First-principles data

orthorhombic ordered Cs0.5Rb2.5AuGe4 (space group Pmm2, #25) ((001) biaxial strain, ε = -1.6%) was studied in PBE0@PBE (remark: doubtful: the step to a band edge, which was taken from another method's bands, may not hold here), where its calculated band gap Eg equals 1.95 eV.
Within WC, cubic lead(II) metasilicate (PbSiO3) (space group Pm-3m, #221) (at the lattice parameters of PbGeO3) is found to have a calculated band gap Eg of 0.64 eV.
hexagonal GaZn5 (space group P-6m2, #187) (-4.5% [1-100] uniaxial strain) was studied in DFT-PBEsol, where its calculated band gap Eg equals 0.00 eV.
hexagonal trilithium nitride (Li3N) (space group P6/mmm, #191) ((0001) biaxial strain, ε = +0.5%) was studied in HSE06@PBE, where its calculated band gap Eg equals 2.07 eV. As measured, unstrained Li3N (P6/mmm) has a band gap of 2.2 eV (300 K).
Within hybrid DFT (HSE06), rhombohedral ordered Sc0.5Al0.5N (space group R-3m, #166) ((11-20) biaxial strain, ε = +2%) is found to have a calculated band gap Eg of 1.97 eV.
trigonal ordered Sn0.5Si0.5C (space group P3m1, #156) was studied in DFT-PBE, where its calculated band gap Eg equals 1.03 eV.
Within DFT-PBEsol, orthorhombic ordered CrW0.5Mo0.5N2 (space group Pmm2, #25) is found to have a calculated band gap Eg of 0.00 eV.
VPF (space group Cmmm) (on the lattice of NbPF) was studied in DFT-PBEsol, where its calculated band gap Eg equals 0.00 eV.
Within DFT (r2SCAN), monoclinic ordered In0.5GaAl0.5O3 (space group Cm, #8) (+1.6% (001) biaxial strain, out-of-plane dimension fixed) is found to have a calculated band gap Eg of 2.79 eV.
Within HSE06@PBE, monoclinic AlGaSe3 (space group C2/m, #12) (external pressure of 0.5 GPa) is found to have a calculated band gap Eg of 0.96 eV.
Ga4Se3S (space group R3m) (-1.6% biaxial strain in the (0001) plane) was studied in BLYP+D3(BJ), where its calculated band gap Eg equals 0.88 eV.
Within hybrid DFT (HSE06), orthorhombic ordered Ge0.25Si0.75 (space group Pmc2_1, #26) (+4.5% [001]/[100] shear strain) is found to have a calculated band gap Eg of 0.74 eV.
trigonal CuCrSeTe (space group P3m1, #156) (+1.6% [0001] uniaxial strain) was studied in DFT-PBEsol, where its calculated band gap Eg equals 0.00 eV.
Within DFT-PBEsol, a sheet of chromium oxide bromide (CrOBr) (biaxial strain ε∥ = -1.5%) is found to have a calculated band gap Eg of 0.38 eV.
Within HSE03, Sc2MgCdIn2O8 (space group Pm) is found to have a calculated band gap Eg of 2.80 eV.
B1 magnesium monosulfide was studied in DFT-PBEsol, where its calculated band gap Eg equals 2.74 eV.